Simulation summary

We ran RPBE on r²SCAN geometries on an extra Mg atom in amorphous Ni60Nb40 (relaxed from the largest voids, mean over sites) (remark: not checked against measurements; a learned potential made the glass; other atoms move most in some hops) and found that its solution energy at the easiest hop's saddle (against bulk Mg) is 2.52 eV.
We ran B2GP-PLYP-D3(BJ)//ωB97X-D3(BJ) on gaseous Zr(NCO)(NMe2)3 (name: tris(dimethylamido)(isocyanato)zirconium) (remark: not checked against measurements) and found that its vertical ionization energy is 8.17 eV, its adiabatic ionization energy is 7.30 eV, its adiabatic electron affinity is -0.11 eV and its anion vertical detachment energy is 0.67 eV.
We ran DFT-r2SCAN on an O atom (bonded to 4 Zn; 3.38 Å from the defect) at interstitial H (charge +1; as a hydroxyl; nearest metals Zn at 2.3 Å, Zn at 2.4 Å, In at 2.5 Å, In at 2.7 Å and Zn at 2.9 Å) in amorphous indium zinc oxide with an atomic In:Zn ratio of 1:5 (remark: not checked against measurements; a learned potential made the glass; without the cell's charged background, about 0.2 eV higher per unit of positive charge; with the core hole its sign may differ) and found that its initial-state O 1s binding-energy shift (relative to its element's mean in the defect-free film) is 0.05 eV and its initial-state O 1s binding-energy shift (relative to the same atom without the defect) is 0.02 eV.
When an O atom (bonded to 2 In and 1 Ga at 1.91 to 2.19 Å) in amorphous indium gallium oxide with an atomic In:Ga ratio of 1:1 (defect-free, melt-quenched sample 6) is calculated with HSE06 on r²SCAN geometries (remark: such values missed their lab check; a learned potential made the glass), the quadrupole coupling C_Q of ¹⁷O is 3.55 MHz.